DFT results

Formula	Symmetry	Method	Result
LuCmTe3	Cmcm	DFT-HSE06	calculated least direct gap 0.54 eV
Rb2EuP4O12	I-4	DFT-HSE06	calculated least direct gap 2.89 eV
calcium hydride iodide	P4/nmm	DFT-HSE06	calculated least direct gap 4.50 eV; calculated band gap with spin-orbit coupling 3.90 eV; calculated least direct gap with spin-orbit coupling 4.28 eV
C18H14BrNO2	P-1	DFT-HSE06	calculated least direct gap 3.01 eV; calculated band gap with spin-orbit coupling 3.01 eV